First-principles data

Pd₂SnSe₃ in P3̄m1, #164 was studied in HISS, where its density of electronic states g(E) within roughly 0.4 eV on either side of the Fermi level equals 0.412 states/eV per atom.
Within HSE, RbAgH2Br4 in I222 is found to have a volume of 30 Å³/atom.
ZrCuGa in Pnma, #62 was studied in MACE-MPA-0 (machine-learned potential), where its lowest optical phonon frequency at Γ (imaginary shown as negative) equals 68.24 cm-1.
Within r²SCAN, V₂ZrCrN₄ in Pmmm, #47 is found to have a volume of 10 Å³/atom.
Within LAK, the point defect Mg_Pt in Pt₂B in P6₃/mmc, #194 (1 out of 16) is found to have a density of electronic states g(E) within roughly 0.4 eV on either side of the Fermi level of 0.381 states/eV per atom.
Within HSE, the point defect In_Zn in RbAgZnSe₂ in C2/m, #12 (1 out of 6) is found to have a calculated widest DOS gap near the Fermi level E_F of 1.725 eV and a calculated highest occupied to lowest unoccupied eigenvalue gap of 0.000 eV.
Within r²SCAN, the (100) surface of CaPt2Ga2 in P4/nmm (4.1 Å film) is found to have a surface energy γ of 1.1 J/m2.
The (111) surface of TiRh3 in Pm-3m (11.0 Å film) was studied in r²SCAN, where its density of electronic states g(E) within roughly 0.2 eV on either side of the Fermi level equals 0.943 states/eV per atom.
A (101) film of Nb5Ga3 (about 11 Å thick, with W for the outermost Nb) was studied in GGA-PBEsol, where its density of electronic states g(E) within roughly 0.2 eV on either side of the Fermi level equals 0.824 states/eV per atom.
TaNbPd12Zn2 in I4/mmm was studied in r²SCAN, where its density of electronic states g(E) within roughly 0.4 eV on either side of the Fermi level equals 0.431 states/eV per atom and its mixing enthalpy with respect to P4/mmm TaPd₆Zn and P4/mmm NbPd₆Zn equals 0.050 meV per atom.
Within SevenNet-0 (machine-learned potential), Y₂IrIn in P4/mmm, #123 (remark: doubtful: it relaxed to a cell whose proportions differ from the given one's by over 8%) is found to have a lowest optical phonon frequency at Γ (imaginary shown as negative) of 57.43 cm-1.
Within HSE, Sc₆NbO₁₂ in R3̄, #148 is found to have a density of electronic states g(E) within roughly 0.4 eV on either side of the Fermi level of 0.453 states/eV per atom.